When AuAgTa16 (space group C2/m) is calculated with DFT-HSE06 (remark: doubtful: it includes the strain energy of another functional's geometry), the excess enthalpy over a mechanical mixture of I4/mmm Ta8Au and I4/mmm Ta8Ag is -2.252 meV/atom.